Calculated properties

Compound, Symmetry, Case, Method, Remark, Result
monoclinic thallium gallium protactinium chloride (TlGa2PaCl8), P2/m, -, r²SCAN+rVV10, -, calculated smallest direct gap 1.18 eV; calculated SOC-corrected band gap 1.02 eV
Ge5Si11, P1, interstitial H, r²SCAN with HSE06 band edges, -, zero-phonon energy for hole capture at a centre of charge 0 0.76 eV; lattice relaxation energy for hole capture by the 0 charge state 0.03 eV; vertical emission energy for radiative hole capture by the 0 state 0.73 eV; emission bandwidth at 300 K for hole capture by a center of charge 0 0.09 eV
InxSc1−xTaO4 (x = 0.5), P2/c, statistically disordered mixed crystal, DFT (r2SCAN), -, mean In–O NN distance 2.16 angstrom; mean Sc–O NN distance 2.12 angstrom
(10-1) monoclinic P2 Rb1 S7 V1 surface, C2, "terminated by P over S, from the bulk band edges", r²SCAN+rVV10, -, VBM depth below vacuum 5.56 eV
CaMgSe2, R-3m, Li on Mg's site, DD-RSH-CAM, further charges may be stable, (1-/0) thermodynamic transition level above the valence band edge 0.12 eV; (1-/0) thermodynamic transition level below the conduction band edge 3.81 eV
Nb1−xVx (x = 0.5), Im-3m, statistically disordered mixed crystal, DFT (r2SCAN), -, ΔHf 0.07 eV atom⁻¹
orthorhombic lanthanum copper scandium telluride (La2CuScTe5), Cmc21, "(001) slab, terminated by half a layer of La over Te and La, from the bulk band edges", hybrid DFT (HSE06), -, VBM depth below vacuum 4.47 eV
monoclinic bismuth molybdenum oxide (Bi10Mo3O24), C2, "Bi vacancy, site 4c at 0.24 0.48 0.81", r²SCAN with HSE06 band edges, further charges may be stable, number of unpaired electrons per defect of charge +1 2; number of unpaired electrons per defect of charge -3 0.00